Task: estimate the RPBE ΔSCF on r2SCAN+rVV10 geometries result for a surface Ir atom (bonded to H and 9 Ir; level with the adsorbate-free surface's top heavy atom; one of 2 alike) beside reacted SiH(NMe2)3 (split into C6H18N3Si (on Ir) and H (on Ir)) on bare Ir(111) (coverage 0.98 per nm²) (remark: its lab check passed, but had no case like this; other products may be lower).
Answer: core-level Ir 4f7/2 binding energy (from the Fermi level, calibrated to one measured line) 60.34 eV and core-level Ir 4f7/2 binding-energy shift (relative to the substrate's own line) -0.47 eV